Calculated properties

compound	space group	theory	mean atomic volume [A^3/atom]
SrAu₄Sn₆	I4̄2m	r2SCAN	26